Computed values

We ran r²SCAN on a Zn atom (bonded to 4 O at 1.97 to 2.03 Å) in amorphous InGaZnO₄ quenched at 3 K/ps (defect-free, melt-quenched sample 5) (remark: such values missed their lab check; a learned potential made the glass) and found that its ⁶⁷Zn quadrupolar coupling constant C_Q is 27.9 MHz and its electric-field-gradient (EFG) asymmetry η is 0.34.